With CAM-B3LYP, we obtain for Cs2Pb2I2Cl3Br (Amm2) (shear strain of +3.6% between the [100] and [001] directions) an energy relative to the unstrained cell of 0.812 meV/atom and a shear stress of 0.187 GPa. With r2SCAN, we obtain for SrZnOTe (P63mc) (ε_biax = -1.5% in the (10-10) plane) an energy relative to the unstrained cell of 3.077 meV/atom and a mean in-plane stress, positive in tension of -1.429 GPa. Calculations on ScRhZn4 (F-43m) (uniaxial [001] strain of +2.4%) with r2SCAN yield an energy relative to the unstrained cell of 5.387 meV/atom and a uniaxial stress, positive in tension of 4.948 GPa. Calculations on Cu2HgGeTe2SSe (Cm) (+2.4% uniaxial strain along [001]) with HSE06 yield an energy relative to the unstrained cell of 3.024 meV/atom and a uniaxial stress, positive in tension of 1.621 GPa.